We ran HSE06 on S on O's site in ZrSiO4 (I41/amd) (remark: this charge state isn't settled) and found that its d_min(S–Zr), q = -2 is 2.37 Å and its magnitude of the S displacement from its lattice site for defect charge -2 is 0.25 Å.